Calculated properties

Crystal  Space group  System  Functional  Remark  Result
rhombohedral Pt2PdSb2  R-3m  -1% [1-100] uniaxial strain  HSE06  -  calculated energy band gap 0.0 eV
rhombohedral Pd2MgSr  R-3m  -  r²SCAN  without LO-TO splitting  highest Γ-point phonon frequency 281 cm^-1
trigonal La3GeS2  P-3m1  -  r²SCAN  -  intrinsic resistivity at 300 K 50 μΩ cm
tetragonal MgRbSb  P4/nmm  -  WC  -  me* 0.18 m_e
rock-salt BaO  -  -  rigid-ion Morse (force field)  -  volume 21 A^3/atom
orthorhombic TaLi3Se2Te2  Cmm2  +1.5% [010] uniaxial strain, lateral dimensions fixed  HSE06  -  calculated energy band gap 2.8 eV
trigonal Ta3TiC2Sn2  P3m1  -  HSE06  -  electronic density of states near the Fermi level (within about 0.2 eV) 0.336 states/eV per atom
cubic InAuPdTi  F-43m  -  GGA-PBEsol  -  electronic density of states near the Fermi level (within about 0.2 eV) 0.591 states/eV per atom; Fermi-surface average of vF 4.140 10⁵ m/s; elastic constant C11 153.1 GPa; elastic constant C12 154.9 GPa; elastic constant C44 70.14 GPa; orientationally averaged unscreened plasma frequency 4.194 eV
BeZn3TeS3  Cm  -  PBEsol+D3  doubtful: it includes the strain energy of another functional's geometry  alloy formation enthalpy from the I-42m parent compounds BeZn3Te4 and BeZn3S4 42.54 meV per atom
triclinic ordered AuAlSe1.5S0.5  P1  -  WC  doubtful: it includes the strain energy of another functional's geometry  alloy formation enthalpy from the C2/c parent compounds AuAlS2 and AuAlSe2 7.172 meV per atom
orthorhombic SnSrO3  Imma  sheared by +6.75% between the [001] and [100] axes  r²SCAN  -  mean nearest-neighbour distance 2.151 Å; d_min(Sr–first shell) 2.568 Å; maximum first-shell bond length around strontium 2.749 Å
orthorhombic Ti4N  Cmmm  -  LDA  -  lowest zone-center optical phonon frequency (negative if imaginary) 62.68 cm^-1
CsHgInCl6  P312  -  r²SCAN  -  ΔEf -1.4 eV/atom
cubic GaCo2Ge  Fm-3m  (001) plane strained biaxially by +4.5%  LDA  -  lowest zone-center optical phonon frequency (negative if imaginary) 113.1 cm^-1
monoclinic CdVBr4  C2/m  -  r2SCAN+rVV10  -  net spin moment 0.5 μ_B/atom
rhombohedral IrLa6O12  R-3  -  MACE-MPA-0+D3(BJ) (machine-learned potential)  -  volume 16 A^3/atom
GeH3Cl  Cmc21  at 4.5 GPa  r2SCAN+D3(BJ)  -  volume 12 A^3/atom
tetragonal CdNaPO4  I-4  (100) plane strained biaxially by -1.5%  DD-RSH-CAM  -  calculated smallest direct gap 8.428 eV
rhombohedral In2Ni3Se2  R-3m  P = 16 GPa  r2SCAN+SOC  -  electronic density of states near the Fermi level (within about 0.2 eV) 0.445 states/eV per atom
VZrCN  P4/nmm  -  vdW-DF-C09  -  electronic density of states near the Fermi level (within about 0.2 eV) 0.466 states/eV per atom
trigonal CdMg5Te6  P31m  -  PET-OMat-S (machine-learned potential)  -  volume 35 A^3/atom
tetragonal Al4RuCuCo6  I4mm  -  BEEF-vdW  -  net spin moment 0.6 μ_B/atom
Li3AgSn2O6  P21  -  SevenNet-0 (machine-learned potential)  without LO-TO splitting  highest Γ-point phonon frequency 644 cm^-1
LiInC  F-43m  -  GGA-PBEsol  -  lowest zone-center optical phonon frequency (negative if imaginary) 382.1 cm^-1